Calculated properties

Crystal, Space group, Functional, Result
ordered InP0.5Sb0.5, #115, LDA, volume per atom 28.6 A^3/atom
PtCoNi2Si4, #6, MACE-MPA-0 (machine-learned potential), lowest ω_opt(Γ) (< 0 if imaginary) 96.44 1/cm